First-principles data

| compound | symmetry | theory | ΔH_f [eV atom⁻¹] |
|---|---|---|---|
| Hf-Ru-Ni compound Hf5Ru4Ni | P4/mmm | PBEsol | -0.68 |